Q: What does PBEsol give for ordered Ga0.5Al0.5P0.5Sb0.5 [Cm]?
A: The polycrystalline shear wave velocity is 2.909 km s⁻¹ and the Debye characteristic temperature from elastic data is 333.1 K.

Q: What does SevenNet-0 (machine-learned potential) give for ordered Cd0.8Mg0.2S0.6Te0.2Se0.2 [Cm]?
A: The polycrystalline shear wave velocity is 1.728 km s⁻¹ and the Debye characteristic temperature from elastic data is 190.4 K.

Q: What does PET-OMat-S+D3(BJ) (machine-learned potential) give for ordered ZnSn0.5Ge0.5N2 [Pc]?
A: The polycrystalline shear wave velocity is 3.551 km s⁻¹ and the Debye characteristic temperature from elastic data is 507.4 K.

Task: estimate the MACE-MPA-0 (machine-learned potential) result for Ta6PdPt [Pm-3].
Answer: polycrystalline shear wave velocity 2.300 km s⁻¹ and Debye characteristic temperature from elastic data 298.9 K